## niobium (Im-3m, No. 229), in shear on (110) along [001], other stresses relaxed
DFT-r2SCAN results
remark: the structure may change to another form before the highest stress
relative volume change at 21% shear strain: 1.0 %
relative volume change at 24.5% shear strain: 1.5 %
relative volume change at 28% shear strain: 2.1 %
relative volume change at 31.5% shear strain: 2.6 %

## SrF2 (Fm-3m), fluorite-type structure, in shear on (001) along [110], other stresses relaxed
DFT-r2SCAN results
remark: past the first instability in r2SCAN
relative volume change at 24.5% shear strain: 1.4 %
relative volume change at 28% shear strain: 2.0 %
relative volume change at 31.5% shear strain: 2.8 %

## niobium nitride (Fm-3m, No. 225), in shear on (110) along [001], other stresses relaxed
DFT-r2SCAN results
remark: in r2SCAN the structure is unstable, or nearly so, even before it's strained
relative volume change at 1.4% shear strain: 0.0 %
relative volume change at 3.5% shear strain: 0.0 %
relative volume change at 7% shear strain: 0.0 %
relative volume change at 10.5% shear strain: 0.0 %
relative volume change at 14% shear strain: 0.1 %
relative volume change at 14.9% shear strain: 0.1 %

## scandium trialuminide (Pm-3m, No. 221), L12 structure, under a constant hydrostatic pressure of 8 GPa, in tension along [111], other stresses relaxed, stress and strain counted from the hydrostatic state
DFT-r2SCAN results
dilatation at 15% applied strain in tension: 11.5 %
dilatation at 17.5% applied strain in tension: 13.5 %
dilatation at 20% applied strain in tension: 15.6 %
dilatation at 22.5% applied strain in tension: 17.7 %
dilatation at 25% applied strain in tension: 19.9 %
dilatation at 27.5% applied strain in tension: 22.1 %

## Ge (Fd-3m), ordered alloy with P on 1 of 16 Ge sites, neutral Ge15P cell of symmetry R3m, in tension along [111], other stresses relaxed
DFT-r2SCAN results
dilatation at 1% applied strain in tension: 0.4 %
dilatation at 2.5% applied strain in tension: 1.2 %
dilatation at 5% applied strain in tension: 2.8 %
dilatation at 7.5% applied strain in tension: 4.7 %
dilatation at 10% applied strain in tension: 6.6 %
dilatation at 12.5% applied strain in tension: 8.5 %

## vanadium trialuminide (I4/mmm, No. 139), D022 structure, in shear on (001) along [010], other stresses relaxed
DFT-r2SCAN results
relative volume change at 1.4% shear strain: 0.0 %
relative volume change at 3.5% shear strain: 0.1 %
relative volume change at 7% shear strain: 0.5 %
relative volume change at 10.5% shear strain: 1.1 %
relative volume change at 14% shear strain: 1.8 %
relative volume change at 17.5% shear strain: 2.8 %

## titanium dioxide (P42/mnm, No. 136), rutile-type structure, in tension along [100], other stresses relaxed
DFT-r2SCAN results
remark: past the first instability in r2SCAN
dilatation at 17.5% applied strain in tension: 5.8 %
dilatation at 20% applied strain in tension: 7.0 %
dilatation at 22.5% applied strain in tension: 8.3 %
dilatation at 25% applied strain in tension: 9.6 %
dilatation at 27.5% applied strain in tension: 11.2 %
dilatation at 30% applied strain in tension: 12.8 %

## silicon carbide (P63mc, No. 186), wurtzite structure, in shear on (10-10) along [-12-10], other stresses relaxed
DFT-r2SCAN results
relative volume change at 21% shear strain: -0.2 %
relative volume change at 24.5% shear strain: -0.5 %
relative volume change at 28% shear strain: -1.1 %
relative volume change at 31.5% shear strain: -1.8 %
relative volume change at 35% shear strain: -2.9 %